First-principles data

With LAK, we obtain for ordered CdSe0.125Te0.875 in Pmm2, no. 25 (remark: doubtful: it includes the strain energy of another functional's geometry) an E_f of -0.63 eV atom⁻¹. With r2SCAN+SOC, we obtain for HfNb2Si3Ge3 in C2, no. 5 a volume of 15.8 A^3/atom.